Computed values

| Crystal | Case | Theory | Remark | Desorption energy of the gaseous product [eV] |
|---|---|---|---|---|
| α-cristobalite SiO2(101) with a single-silanol density of 4.9 nm⁻² | reaction O-AlMe2* + H2O2 → O-AlMe(OOH)* + CH4 (co-reactant's ligand exchange; following O-H* + AlMe3 → O-AlMe2* + CH4; the grafted Al is bonded to one O and one OH of the surface), 1.63 nm² supercell | rev-vdW-DF2//r²SCAN+rVV10 | not checked against measurements; includes a rearrangement after desorption | -0.18 |